Simulation summary

Within r2SCAN+rVV10, a free-standing (001) film of 6 cation layers cut from polar orthorhombic (Pca21) HfO2 (polar axis c, 1×2 cell, with 1 × (OH⁻ added on the positive face and H⁺ added on the negative face) per 52 Å² cell) (remark: not checked against measurements; includes the effect of the field from its faces' net charge) is found to have a surface excess stress per side of the slab, parallel to the 5.01 Å cell axis (negative if compressive) of -1.41 N/m, an excess stress per surface transverse to the 5.01 Å cell edge (positive values tensile) of 1.45 N/m and an excess shear stress per face along the 5.01 Å cell edge (absolute value) of 0.36 N/m.